Computed values

## orthorhombic Fe1 P1 V1 (Pnma, #62)
r²SCAN results
mean Bader basin volume V_Bader of V: 9.3 Å3
mean Bader basin volume V_Bader of Fe: 10.2 Å3
mean Bader basin volume V_Bader of P: 14.3 Å3